Computed values

At the rSCAN level, AlGaIn6N8 (P3m1) shows an electron effective mass of 0.08 m0.
According to HSE06, SnCaI4 (C2/m) has an electron effective mass of 0.40 m0.
According to PBEsol, MgZnSe2 (I-42d) has an electron effective mass of 0.14 m0.
According to PBEsol+D3(BJ), Al2Ca2S5 (P-3m1) (using the Ca2Al2Se5 cell parameters) has an electron effective mass of 0.29 m0.
According to r²SCAN, AlIn5As2P4 (P1) has an electron effective mass of 0.09 m0.
At the PBEsol level, InAsS3Se (P1) shows an electron effective mass of 0.80 m0.
According to GAM, ZrLi2Cs2Se4 (C222) (remark: doubtful) has an electron effective mass of 1.35 m0.
According to r²SCAN, Ti2P2O9 (P2_1/c) (uniaxial strain ∥ [010]: -0.8%) (remark: doubtful) has an electron effective mass of 5.59 m0.
At the LAK level, MgSn2O3 (Pmn2_1) (biaxially strained by -1% in the (001) plane) shows an electron effective mass of 0.44 m0.
According to r²SCAN, Au2K3Br5 (I4/mmm) (remark: doubtful: the gap is so narrow that the bands may be inverted) has an electron effective mass of 0.32 m0.
At the GLLB-SC level, B8P6SbAs (Amm2) (uniaxial strain ∥ [001]: -3.6%) shows an electron effective mass of 0.29 m0.
At the PBEsol level, Au2BiLuBa2Te6 (C2/m) shows an electron effective mass of 0.31 m0.
According to PBEsol+D3, CSe2 (P4_2/mnm) (under +2.25% shear between [110] and [001]) has an electron effective mass of 0.82 m0.
According to r²SCAN, Cs2SnPbSe6 (P1) has an electron effective mass of 0.60 m0.
At the r²SCAN level, gamma-MgH2 shows an electron effective mass of 0.53 m0.
According to r2SCAN+rVV10, CO2 (P4_2/mnm) (pressurized to 2 GPa) has an electron effective mass of 0.82 m0.
According to r²SCAN, CuAg3S2 (I4_1/a) (biaxially strained by +0.8% in the (001) plane) has an electron effective mass of 0.45 m0.
At the TASK level, Bi2AuK5 (R-3m) shows an electron effective mass of 0.25 m0.
At the mTASK level, ordered MgS0.25Se0.75 (Amm2) (biaxially strained by +2.4% in the (001) plane) shows an electron effective mass of 0.37 m0.
According to vdW-DF-C09, CsH (Pm-3m) (biaxially strained by +1% in the (111) plane) (remark: doubtful) has an electron effective mass of 0.36 m0.
According to HSE06+D3(BJ), C18H10Br2O2S2 (P2_1/c) has an electron effective mass of 1.47 m0.
At the LAK level, Al3BP3Sb (Amm2) shows an electron effective mass of 0.44 m0.
At the r²SCAN level, SrTlO6I (P312) shows an electron effective mass of 0.44 m0.
According to LMBJ, AsGaCl6 (R-3) has an electron effective mass of 0.84 m0.
At the mBJ level, AlIn2P3 (Imm2) shows an electron effective mass of 0.17 m0.
At the PBEsol level, Li5HF4 (R-3m) (+4.5% biaxial strain in (0001), no Poisson relaxation) shows an electron effective mass of 0.74 m0.
According to HLE17, 6H-SiC (P63mc) (+2.25% shear strain between [1-100] and [11-20]) has an electron effective mass of 0.54 m0. In experiments on unstrained SiC (6H, P63mc), the electron mass is 0.61 m_e.
At the PBEsol+D3(BJ) level, C22H12N2O2S (P-1) (pressurized to 0.5 GPa) (remark: doubtful) shows an electron effective mass of 4.65 m0.
According to r²SCAN, Bi2MgO4 (C2/m) (pressurized to 6 GPa) has an electron effective mass of 0.73 m0.
At the rVV10 level, C20Cl14N4 (P-1) (pressurized to 3 GPa) shows an electron effective mass of 1.59 m0.
According to r2SCAN+D3(BJ), CH8N4O4Se (P-1) (using the CH8N4O4S cell parameters) has an electron effective mass of 0.99 m0.
At the r²SCAN level, Zn5Cd2S4Se3 (R3m) shows an electron effective mass of 0.15 m0.